With DFT (PBEsol), we obtain for RuAg4 (#166) a formation enthalpy of 0.3 eV per atom. Calculations on InAuSn (F-43m) with PET-OMat-S (machine-learned potential) yield an aggregate compressional wave velocity VP of 2.751 km/s, a vt (polycrystal) of 1.264 km/s and a Debye temperature from elastic wave velocities of 143.9 K. With MACE-MPA-0+D3(BJ) (machine-learned potential), we obtain for LiThNSe (R-3m) (+6.75% shear strain between [11-20] and [1-100]) (remark: without LO-TO splitting) a top zone-centre optical mode of 552 cm⁻¹. With DFT-LDA, we obtain for SnSi5 (#44) a calculated minimum direct energy gap of 0.499 eV.